Calculated properties

1. otherwise Cl-covered Ge(001)-2×1, reaction SiCl2(g) → SiCl2* (addition to dangling bonds; the Si atom bridges the two sites) at the two atoms of one dimer (bare Ge and bare Ge), 2.56 nm² cell: HSE06-D3(BJ)//r2SCAN+rVV10 with a ωB97M-V cluster correction (remark: not checked against measurements) energy of reaction, from isolated reactants to product -1.84 eV
2. reaction H2O* + Cl* → HCl* + OH* on the Cu(111) surface: optB88-vdW//rev-vdW-DF2 (remark: not checked against measurements) reaction energy at infinite separation of the adsorbed species 1.10 eV